Simulation summary

* isolated neutral Mg–V diatomic system, lowest electronic state found, interaction energy divided by the bare nuclear Coulomb repulsion: scalar-relativistic r²SCAN (remark: not checked against measurements; r2SCAN's free V atom has a configuration that isn't the lowest in CCSD(T)) φ(r = 2.4 Å) -0.000135, φ(r = 2.6 Å) -0.000326
* the gas-phase dissociation PtF4 → PtF3 + F: PBE0-D3(BJ)//ωB97X-D3(BJ) (remark: not checked against measurements) BDE at 0 K 3.06 eV
* Ge:In (Fd-3m, [In] = 2.0×10²⁰ cm⁻³, 0.463% of Ge sites), periodic arrangement of neutral dopant atoms, undoped bulk r2SCAN cell dimensions, without spin-orbit coupling, E_CBM evaluated at L: TASK on r²SCAN geometries (remark: not checked against measurements) Fermi energy measured down from the top of the valence band in the dopant-free host with as many holes and a uniform neutralizing background 0.169 eV
* 4H-SiC, Cr atom occupying a Si lattice site (CrSi), global-minimum configuration found for each charge state: DD-r²SCAN (remark: not checked against measurements) lowest principal value of the defect elastic dipole, q = -1, Fermi energy at the valence-band maximum (expansion positive) 5.1 eV, intermediate principal component of the defect elastic dipole in charge state -1, Fermi energy at the valence-band maximum, positive for a defect that expands the host 7.0 eV, maximum eigenvalue of the elastic dipole tensor Pij for q = -1 and EF = E_VBM (positive = expansive) 10.9 eV
* reaction Rh(acac)3* → Rh(CH3C(O)CHC(CH2)O)(acac)2* + H* on Rh(111) precovered with 5.1 O per nm², 1.57 nm² cell, acac: acetylacetonate: RPBE//rev-vdW-DF2 (remark: any barrier to entering the layer is left out) transition-state energy referenced to the vapor-phase reactant 3.35 eV
* gaseous SiFClI2, name: chlorofluorodiiodosilane: ωB97X-D3(BJ) R_Si–F 1.586 Å, R_Si–Cl 2.022 Å, centre-to-ligand Si–I distance 2.386 Å, angle subtended at Si by Cl and F 108 degrees, angle subtended at Si by Cl and I 110 degrees, angle subtended at Si by F and I 108 degrees
* the gas-phase dissociative ionization e⁻ + Rh(acac)(C2H4)2 → Rh(acac)(C2H4)⁺ + C2H4 + 2 e⁻, acac: acetylacetonato: PBE0-D3(BJ)//ωB97X-D3(BJ) (remark: not checked against measurements) thermochemical threshold at 0 K 8.71 eV
* Si-Br bond scission by HF in the halogen-etched Si model cluster Si(SiH3)3-Br in water, extra explicit waters: 2, etchant: 1 M, mechanism: associative: ωB97M-V/C-PCM//B3LYP-D4 (remark: this method missed its lab check) free energy of the pre-reaction complex with respect to the isolated reactants at 25 °C 32.0 kJ/mol, ΔG_TS1 referenced to the separate reactants (Si–F bond making and H transfer, T = 25 °C) 41.8 kJ/mol, ΔG(INT) vs. separated reactants (adduct, 25 °C) 24.6 kJ/mol, Gibbs energy of the Si–Br cleavage/H-transfer transition state TS2 at 25 °C relative to the reactants at infinite separation 58.8 kJ/mol, G(product complex) − G(separated reactants) at 25 °C 11.4 kJ/mol